HSE predicts that a (110) film of Hf3RhCu2 (about 9 Å thick ({110} on the underlying cubic axes), with Ag for the outermost Cu) has a work function of 4.24 eV.

r²SCAN predicts that a Tc_Re center in LiBa2ReN4 [P21/m] (substitution level 1/4) has a calculated widest gap near the Fermi level of 2.081 eV and a calculated gap between filled and empty levels of 2.081 eV.

GGA-PBEsol gives a V_P^{0} center in B6PAs3Sb2 [P3m1] (48-atom simulation cell, with respect to the elemental phases) (remark: doubtful: the cell, or its vacuum, may be too small for this result) a formation energy of 3.91 eV.

r²SCAN predicts that Ag6Al (001) [I4/mmm] (13.5-Å-thick slab) has a density of states within about 0.2 eV of the Fermi level of 0.213 states/eV per atom.

GGA-PBEsol predicts that ordered In0.8Ga0.2As0.2Sb0.8 (11-20) [R3m] (6.7-Å-thick slab) has a surface energy of 0.48 J/m2.

DFT-LDA predicts that a P_N center in Ba2IrAgN [P4/mmm] (substitution level 1/6) has a density of states within about 0.4 eV of the Fermi level of 0.408 states/eV per atom.

r²SCAN gives the (110) surface of IrCoPtAl [P4mm] (3.9 Å film) a work function of 4.85 eV.

WC gives Pt substituting for V in YVO4 [I41/amd] (25% Pt) a net spin moment of the cell of 1 μB and a largest spin moment on one atom of 0.424 μB.

DD-r²SCANH predicts that a neutral B vacancy (site 1 of 2) in Ga2BP3 [P3m1] (48-atom cell) (remark: doubtful) has a net spin moment of the cell of 1 μB.

r²SCAN predicts that a V_Sb^{0} center (site 2 of 4) in Al3PSb2 [P3m1] (36-atom simulation cell) has a mean outward shift of the defect site's first shell of neighbours of -0.463 Å and a largest shift of a host atom of 0.705 Å.

rev-vdW-DF2 predicts that a Sb_Pt center in TiPtTe4 [P-3m1] (substitution level 1/4) has a density of states within about 0.4 eV of the Fermi level of 0.506 states/eV per atom.

r²SCAN predicts that a (110) surface slab of MnPd4Cu4 (film thickness ~11 Å, plane indexed on the ordered lattice) has a work function of 4.80 eV.

MACE-MPA-0 (machine-learned potential) predicts that Li3CuCl4 [R3m] has an elastic constant C44 of 7.66 GPa, a Poisson's ratio (Hill average) of 0.341, a longitudinal speed of sound in a polycrystal of 4.166 km/s, a transverse speed of sound in a polycrystal of 2.047 km/s and an elastic Debye temperature of 247.1 K.

BLYP predicts that a Ta_Ti center in TiAu2 [I4/mmm] (substitution level 1/9) has a density of states within about 0.4 eV of the Fermi level of 0.692 states/eV per atom, a spin polarisation near the Fermi level of 29.38 %, a net spin moment of the cell of 4.009 μB and a largest spin moment on one atom of 0.465 μB.

GGA-PBEsol gives In2GaTe2Se [Imm2] a calculated band gap of 0.00 eV.

r²SCAN+D3(BJ) predicts that a Ti_V center in Ag2VAsO6 [P-1] (substitution level 1/4) (remark: doubtful: it includes the strain energy of another functional's geometry) has a substitution energy of -0.42 eV.

LAK predicts that Hf2CN4 [P-3m1] has an electron effective mass of 0.91 m_e.

r²SCAN predicts that ZnHg2In3P3S3 [Cm] has a formation energy of -0.43 eV/atom.

GW (G₀W₀@r²SCAN) gives a neutral Ca vacancy in CaSn2S5 [Pmmn] (32-atom cell) (remark: doubtful) a calculated widest gap near the Fermi level of 1.037 eV.

HSE06+BSE predicts that ordered Zn1.5Cd1.5BPO7 [P1] has a refractive index at 589 nm with excitons of 1.790.

GGA-PBEsol gives a Sr_Ba center in BaMg5Al2 [Immm] (x_Sr = 25%) a density of states within about 0.4 eV of the Fermi level of 0.431 states/eV per atom.

TM predicts that the (001) surface of Sb5Se8 [F-43m] (11.7 Å film) has a work function of 4.69 eV.

HSE gives a sheet of InPbClI2 [Cmcm] (3 layers) a calculated band gap of 2.76 eV.

PET-OMAD-S (machine-learned potential) gives a Ga_In center (site 7 of 7) in In7P2As4Sb [Cm] (substitution level 1/21) a substitution energy of -0.14 eV.

GGA-PBEsol predicts that the (110) surface of AgAlO2 [I-42d] (8.7 Å film) has an ionization potential of 6.09 eV.

GGA-PBEsol gives NbNi4P2 [P42/mnm] a volume of 11.5 Å³/atom.

r²SCAN+SOC predicts that MgRhSb [F-43m] (remark: doubtful: it includes the strain energy of another functional's geometry) has a formation energy of -0.57 eV/atom.

DFT-LDA predicts that CrMoRu6 [P-6m2] has a calculated band gap of 0.00 eV.

GGA-PBEsol gives CaPt2AlGe [P4/nmm] a density of states within about 0.2 eV of the Fermi level of 0.558 states/eV per atom.

rVV10 predicts that a sheet of CuC4N2H4Cl2 [C2/m] (1 layer) has a hole mass (harmonic mean over directions) of 1.746 m_e and a largest spin moment on one atom of 0.544 μB.

optPBE-vdW gives YPd2ZnGa2 (10-10) [P-3m1] (11.0-Å-thick slab) a work function of 4.58 eV.

r²SCAN predicts that a Te_Bi^{0} center in Sr2Bi2O2Te3 [C2/m] (27-atom simulation cell) has a mean outward shift of the defect site's first shell of neighbours of -0.126 Å and a largest shift of a host atom of 0.126 Å.